Simulation summary

C16N8H48Br3Cl (space group P1) was studied in LDA (remark: doubtful: it includes the strain energy of another functional's geometry), where its mixing energy relative to C4N2H12Br and C4N2H12Cl in the P21/c structure equals 0.424 meV atom⁻¹.